{"compound": "boron nitride (BN)", "space_group": "No. 216", "system": "C-on-N substitution (CN), charge 0, spin 1/2, about C3v symmetry, nucleus: B with 4 N at 1.56 Å, 3.88 Å from the atom with the most spin, mean of 3 alike", "method": "r2SCAN on HSE06 geometries", "quadrupole coupling eQVzz/h of ¹¹B [MHz]": -0.10, "net spin on the atom (in its Voronoi cell) [electrons]": 0.004}